{"compound": "alpha-LiAlO2", "space_group": "R-3m", "system": "(11-20) surface, 7.1 Å film", "method": "GGA-PBE", "E_vac − E_VBM [eV]": 5.67}
{"compound": "rhombohedral ordered PbSe0.5Te0.5", "space_group": "R-3m", "system": "(11-20) surface, t_film = 8.9 Å", "method": "GGA-PBEsol", "E_vac − E_VBM [eV]": 4.75}
{"compound": "wurtzite GaAs", "space_group": "P63mc", "system": "(10-10) surface, 13.8 Å film", "measured": "GaAs (F-43m): ionisation energy = 5.56 eV", "method": "GGA-PBEsol", "E_vac − E_VBM [eV]": 4.90}
{"compound": "orthorhombic Cd2HgSSe2", "space_group": "Imm2", "system": "(100) surface, t_film = 4.3 Å", "method": "PBE+D3", "E_vac − E_VBM [eV]": 5.65}
{"compound": "orthorhombic In2Te5", "space_group": "Cmc21", "system": "2D sheet, 1 layer thick", "method": "rev-vdW-DF2", "E_vac − E_VBM [eV]": 5.16}
{"compound": "orthorhombic ordered Ge0.5Si0.5O2", "space_group": "Cmmm", "system": "(010) surface, t_film = 12.3 Å", "method": "GGA-PBEsol", "E_vac − E_VBM [eV]": 7.81}
{"compound": "Hf2SnS6", "system": "sheet", "method": "HSE06@PBE", "E_vac − E_VBM [eV]": 7.17}
{"compound": "rhombohedral ordered Cd0.5Hg0.5S0.5Se0.5", "space_group": "R3m", "system": "(11-20) surface, t_film = 8.6 Å", "method": "GGA-PBE", "E_vac − E_VBM [eV]": 5.67}
{"compound": "tetragonal SrAgSF", "space_group": "P4/nmm", "system": "(100) surface, t_film = 4.0 Å", "method": "HSE06@PBE", "E_vac − E_VBM [eV]": 5.38}
{"compound": "α-TiBr3", "system": "2D sheet, 1 layer thick", "method": "r2SCAN meta-GGA", "E_vac − E_VBM [eV]": 5.52}
{"compound": "chalcopyrite ZnSnAs2", "space_group": "I-42d", "system": "(110) surface, 4.1 Å film", "method": "rSCAN", "E_vac − E_VBM [eV]": 5.37}
{"compound": "monoclinic In3Ga3S2Se4", "space_group": "Cm", "system": "2D sheet, 2 monolayers", "method": "PBEsol+D3(BJ)", "remark": "doubtful", "E_vac − E_VBM [eV]": 5.34}
{"compound": "Pb2SSe", "system": "sheet", "method": "HSE06 hybrid DFT", "remark": "doubtful", "E_vac − E_VBM [eV]": 4.74}
{"compound": "orthorhombic InGa2As3", "space_group": "Imm2", "system": "(100) surface, t_film = 4.1 Å", "method": "DFT-LDA", "E_vac − E_VBM [eV]": 5.36}
{"compound": "orthorhombic AgInS2", "space_group": "Pna21", "system": "(010) surface, t_film = 8.2 Å", "method": "r2SCAN meta-GGA", "E_vac − E_VBM [eV]": 6.10}
{"compound": "rhombohedral NaGdSSe", "space_group": "R3m", "system": "(11-20) surface, t_film = 8.1 Å", "method": "GGA-PBEsol", "E_vac − E_VBM [eV]": 4.80}